[rVV10] Pd2GeO6 (C2/m) (remark: without LO-TO splitting): maximum zone-center phonon frequency (no LO-TO splitting) = 573 cm-1
[DFT-PBEsol] tetragonal Cs2MoOCl5 (I4mm) (remark: without LO-TO splitting): maximum zone-center phonon frequency (no LO-TO splitting) = 953 cm-1